First-principles data

amorphous gallium zinc oxide (1:1 Ga:Zn) with one O replaced by N, averaged over sites | HSE06 (relaxed in HSE06) (remark: a learned potential made the glass; not checked against measurements, and a related check on crystals missed) | reaction energy E_r for occupying the vacant O site from ½N2 (charge state going from 0 to -1, electron chemical potential at the CBM, negative if downhill) -0.43 eV | reaction energy E_r for occupying the vacant O site from ½N2 (charge state going from +2 to -1, electron chemical potential at the CBM, negative if downhill) -1.74 eV
amorphous indium gallium oxide (2:1 In:Ga) with one O replaced by Cl, O site, d(O–Ga) = 1.87, 1.89 Å and d(O–In) = 2.41, 2.47 Å in the pristine structure | HSE06 (relaxed in HSE06) (remark: a learned potential made the glass; not checked against measurements; one site in one model; includes a lasting rearrangement of the glass) | reaction energy E_r for occupying the vacant O site from ½Cl2 (charge state going from 0 to +1, electron chemical potential at the CBM, negative if downhill) -2.16 eV
amorphous indium gallium oxide (1:2 In:Ga) with one O replaced by Cl, on the site of a host O formerly bound to Ga (1.88 Å), Ga (1.94 Å), Ga (2.03 Å) and Ga (2.07 Å) | HSE06 hybrid DFT (remark: a learned potential made the glass; not checked against measurements; one site in one model; includes a lasting rearrangement of the glass) | reaction energy E_r for occupying the vacant O site from ½Cl2 (charge state going from 0 to +1, electron chemical potential at the CBM, negative if downhill) -0.62 eV | reaction energy E_r for occupying the vacant O site from ½Cl2 (charge state going from +2 to +1, electron chemical potential at the CBM, negative if downhill) -0.93 eV
amorphous gallium zinc oxide (1:2 Ga:Zn) with one O replaced by F, in place of an O atom that had two Ga neighbors at 1.86 and 1.88 Å and one Zn neighbor at 1.96 Å | r2SCAN meta-GGA (remark: a learned potential made the glass; not checked against measurements; one site in one model) | reaction energy E_r for occupying the vacant O site from ½F2 (charge state going from 0 to +1, electron chemical potential at the CBM, negative if downhill) -4.69 eV | reaction energy E_r for occupying the vacant O site from ½F2 (charge state going from +2 to +1, electron chemical potential at the CBM, negative if downhill) -5.17 eV
chlorine substituting for oxygen in amorphous indium gallium zinc oxide (In:Ga:Zn = 2:1:1), in place of an O atom that had two Ga neighbors at 1.83 and 1.84 Å and one Zn neighbor at 2.03 Å | HISS (remark: a learned potential made the glass; not checked against measurements; one site in one model) | reaction energy E_r for occupying the vacant O site from ½Cl2 (charge state going from 0 to +1, electron chemical potential at the CBM, negative if downhill) -1.69 eV | reaction energy E_r for occupying the vacant O site from ½Cl2 (charge state going from +2 to +1, electron chemical potential at the CBM, negative if downhill) -1.54 eV
amorphous indium gallium oxide (1:5 In:Ga) with one O replaced by N, averaged over sites | HSE06 (relaxed in HSE06) (remark: a learned potential made the glass; not checked against measurements, and a related check on crystals missed) | reaction energy E_r for occupying the vacant O site from ½N2 (charge state going from 0 to -1, electron chemical potential at the CBM, negative if downhill) -0.56 eV